Calculated properties

| crystal | space group | case | functional | remark | result | experimental value |
|---|---|---|---|---|---|---|
| Na2ScCrSe4 | P2/m, No. 10 | ↑↑↓ spin order | AM05 | - | largest single-site spin moment (m_max) 2.976 μ_B; energy relative to the ferromagnetically initialized state 13.54 meV per Cr atom | - |
| CeSF | P4/nmm, No. 129 | biaxially strained by +1.5% in the (001) plane | HSE06 hybrid DFT | - | largest single-site spin moment (m_max) 0.976 μ_B | - |
| GeSi7C2 | Cm, No. 8 | - | r2SCAN meta-GGA | - | E_f 0.23 eV atom⁻¹ | - |
| MnFePt2Ni4 | Pmm2, No. 25 | - | r2SCAN meta-GGA | - | theoretical band-gap energy 0.00 eV | - |
| Zr3TiSe4 | Fdd2, No. 43 | biaxially strained by -2.4% in the (100) plane | r2SCAN meta-GGA | - | unit-cell parameter a 12.48 angstrom; lattice parameter b 14.20 angstrom; unit cell dimension c 6.851 angstrom; density 6.974 g/cm^3; average distance from each atom to its closest neighbor 2.668 angstrom; shortest bond length from Se to its first coordination sphere 2.643 angstrom | - |
| MnFeNi6 | P4/mmm, No. 123 | under +2.4% shear between [110] and [001] | GGA-PBEsol | - | D(E) averaged from about 0.4 eV below to about 0.4 eV above EF 0.928 states/eV per atom; spin polarization around the Fermi energy -16.10 %; largest single-site spin moment (m_max) 3.180 μ_B; E_strained − E_unstrained 2.926 meV atom⁻¹; τ_shear 3.606 GPa | - |
| SnInO4 | I-4m2, No. 119 | biaxially strained by -1.2% in the (110) plane | r2SCAN meta-GGA | - | perpendicular strain ε⊥ along the (110) normal 1.628 % | - |
| In2WBr6 | Fm-3m, No. 225 | - | BEEF-vdW | - | D(E) averaged from about 0.2 eV below to about 0.2 eV above EF 1.266 states/eV per atom | - |
| GeHfO3 | Pm-3m | at 3 GPa | HSE06 hybrid DFT | - | unit-cell parameter a 4.054 angstrom; density 7.456 g/cm^3; average distance from each atom to its closest neighbor 2.195 angstrom; shortest bond length from Ge to its first coordination sphere 2.867 angstrom; longest Ge bond length in the first coordination shell 2.867 angstrom; (V − V0)/V0 -1.588 % | - |
| zincblende CdS | F-43m, No. 216 | under uniaxial strain of +2% in the [110] direction | PBE0 | - | theoretical minimum direct energy gap 2.568 eV | unstrained CdS (zincblende, F-43m): band gap 2.4 eV (300 K, direct) |
| Hf3Zr6Ti3Fe2Se4 | P31m, No. 157 | pressurized to 6 GPa | PBEsol+DMFT | - | max. long-lived d moment (PM state) 0.228 μ_B; largest instantaneous d-shell magnetic moment 1.759 μ_B; mass enhancement m*/m 1.149 | - |
| In3NAs2 | Imm2 | - | r2SCAN meta-GGA | - | volume per atom 23.4 Å^3/atom | - |
| Y2AuPd3 | P4mm, No. 99 | under uniaxial strain of +0.5% in the [100] direction | r²SCAN+SOC | doubtful | D(E) averaged from about 0.2 eV below to about 0.2 eV above EF 0.395 states/eV per atom | - |
| Eu3HgSTe3 | R3m, No. 160 | biaxially strained by +2% in the (11-20) plane | GGA-PBEsol | - | total magnetic moment per atom 2.61 μ_B/atom | - |
| BiGaSeO6 | P312, No. 149 | at the lattice parameters of BiGaTeO6 | HSE06 hybrid DFT | - | VRH shear modulus G 57.19 GPa; E_VRH 147.5 GPa; elastic stiffness coefficient c11 228.6 GPa; elastic stiffness coefficient c12 105.0 GPa; elastic stiffness coefficient c13 59.25 GPa; elastic stiffness coefficient c33 170.0 GPa | - |
| SrCuO2 | Cmmm, No. 65 | - | r2SCAN meta-GGA | - | D(E) averaged from about 0.2 eV below to about 0.2 eV above EF 0.446 states/eV per atom | - |